At the PBEsol level, the (110) surface of SrSn4 in Cmcm (18.3 Å film) shows a specific surface energy of 0.57 J/m^2.
At the HSE06 level, Cs2PoAt6 in No. 225 shows a theoretical VBM–CBM gap of 1.65 eV.
According to HSE06, Sn6CuAu2Ni3(11-20) surface in No. 162 (10.6-Å-thick slab) has a theoretical VBM–CBM gap of 0.00 eV.
At the PBEsol+D3(BJ) level, the (001) surface of rock-salt NaCl in Fm-3m (11.2 Å film) shows a specific surface energy of 0.36 J/m^2. In the lab, it shows a surface energy of 0.3 J/m² ((001) face, extrapolated to 0 K, cleavage or contact angle).
According to PBEsol, Y5Pd4In in P4/mmm has a theoretical VBM–CBM gap of 0.00 eV.
According to r²SCAN, Hf2ZrNbN4 in P-6m2 has a lattice constant a of 3.106 Å, a lattice parameter c of 10.98 Å, a crystal density of 10.81 g/cm³, a mean nearest-neighbour distance of 2.238 Å and a shortest interatomic distance d_min of 2.231 Å.
According to PET-OMat-S (machine-learned potential), Mo2TiZrC4 in No. 12 has a V/N of 10.9 Å^3/atom.
At the PBEsol level, cadmium substituting for antimony (Cd(Sb)) in AmSb (americium monoantimonide) in No. 166 (1 in every 14 substituted) (remark: doubtful) shows a near-Fermi-level density of states (DOS, window half-width ≈ 0.4 eV) of 2.522 states/eV per atom.